Simulation summary

amorphous In-Zn oxide (In:Zn = 1:2), In atom (bonded to 5 O; 3.28 Å from the defect) at interstitial H (charge +1; as a hydroxyl; nearest metals Zn at 2.4 Å, Zn at 2.5 Å, Zn at 2.6 Å, In at 2.7 Å and Zn at 3.0 Å); r2SCAN (remark: not checked against measurements; a learned potential made the glass; without the cell's charged background, about 0.2 eV higher per unit of positive charge; with the core hole its sign may differ); initial-state In 1s binding energy relative to the average for indium in the defect-free film -0.15 eV; initial-state ΔBE(In 1s) vs. the same atom without the defect -0.17 eV